Simulation summary

[GGA-PBEsol] W diffusion along the coincidence interface of Ru(0001) with Al-terminated α-Al2O3(0001), 3:1 heterointerface supercell, azimuthal angle 30°, misfit strain of -1.6% and -1.6% accommodated in Al2O3 (remark: the same calculation in r2SCAN missed its lab check; an idealized interface; not relaxed in its magnetic state; the cell's two interfaces act on each other across the thin layer): energy of the W_Ru–V_Ru pair relative to the most stable W state there = 0.96 eV